Crystal & System & Theory & Remark & Result \\
\hline
bare Ru(0001) & reaction Ru(tmm)(CO)3 → C7H5O3Ru* + H* (by C-H scission; Ru(tmm)(CO)3 = tricarbonyl(trimethylenemethane)ruthenium) at a full inhibitor layer of acetone (bound by acetone → C3H5O* + ½ H2; 4.4 per nm²), less one molecule per cell,, 1.57 nm² cell & r2SCAN+rVV10 & not checked against measurements; a lower path may exist; an unconfirmed saddle; the inhibitors move aside, over an unknown barrier & apparent barrier (transition state vs. separated reactants) 0.03 eV; activation energy E$_{a}$ referenced to the adsorbed state 0.71 eV; E$_{TS}$(inhibited) − E$_{TS}$(uninhibited), each at its best site 3.66 eV \\
bare W(110) & reaction HfCp(NMe2)3 → C11H22HfN3* + H* (by C-H scission; HfCp(NMe2)3 = (cyclopentadienyl)tris(dimethylamido)hafnium) at a full inhibitor layer of (dimethylamino)dimethyl(octyl)silane (bound by SiMe2(nOct)(NMe2) → SiC11H26N* + CH3*; 1.3 per nm²), 1.48 nm² cell & optB88-vdW//r2SCAN+rVV10 & not checked against measurements; an unconfirmed saddle & apparent barrier (transition state vs. separated reactants) 0.02 eV; activation energy E$_{a}$ referenced to the adsorbed state 1.23 eV; E$_{TS}$(inhibited) − E$_{TS}$(uninhibited), each at its best site 2.54 eV \\
bare amorphous HfO$_{2}$ substrate & reaction [C2H6N]* + Ru(EtCp)2 → EtCp* + [C2H6N]Ru(EtCp) (Ru(EtCp)2 = bis(ethylcyclopentadienyl)ruthenium) at a full inhibitor layer of (dimethylamino)trimethylsilane (bound by SiMe3(NMe2) → SiC3H9* + C2H6N*; 0.8 per nm²), 1.19 nm² surface unit cell & optB88-vdW//r2SCAN+rVV10 & not checked against measurements; an unconfirmed saddle; one patch of a glass that a learned potential made & apparent barrier (transition state vs. separated reactants) 2.30 eV; activation energy E$_{a}$ referenced to the adsorbed state 3.60 eV \\
amorphous SiO$_{2}$ with 4.1 OH/nm² & reaction O-H* + HfCl4 → O-HfCl3* + HCl at a full inhibitor layer of (dimethylamino)dimethyl(octyl)silane (bound by SiMe2(nOct)(NMe2) + H* → SiC10H23* + C2H7N; 2.8 per nm²), less one molecule per cell,, 1.45 nm² surface unit cell & r2SCAN+rVV10 & not checked against measurements; an unconfirmed saddle; one patch of a glass that a learned potential made; the reference layer relaxed to a lower form; the slab has a lower form & apparent barrier (transition state vs. separated reactants) -0.13 eV; activation energy E$_{a}$ referenced to the adsorbed state 0.83 eV; E$_{TS}$(inhibited) − E$_{TS}$(uninhibited), each at its best site 0.60 eV \\
pristine (100) surface of TiN & reaction [C2H5S]* + Ru(tmm)(CO)3 → [C2H5S]Ru(tmm)(CO)2* + CO (Ru(tmm)(CO)3 = tricarbonyl(trimethylenemethane)ruthenium) at a full inhibitor layer of diethyl sulfide (bound by Et2S → C2H5S* + C2H5*; 2.2 per nm²), 1.78 nm² surface unit cell & r2SCAN+rVV10 & not checked against measurements; a higher saddle may lie on the way; an unconfirmed saddle & apparent barrier (transition state vs. separated reactants) 0.86 eV; activation energy E$_{a}$ referenced to the adsorbed state 1.78 eV \\
bare Cu(111) surface & reaction Hf(NMe2)4 → Hf(NMe2)3* + NMe2* (Hf(NMe2)4 = tetrakis(dimethylamido)hafnium) at a full inhibitor layer of octylphosphonic acid (bound by OctPO3H2 → PC8H18O3* + ½ H2; 5.4 per nm²), 1.48 nm² surface unit cell & optB88-vdW//r2SCAN+rVV10 & not checked against measurements; a surface atom is drawn up, over an unknown barrier; from a constrained structure, not a true saddle; its electronic state is in doubt; the inhibitors move aside, over an unknown barrier & apparent barrier (transition state vs. separated reactants) 3.59 eV; activation energy E$_{a}$ referenced to the adsorbed state 4.34 eV \\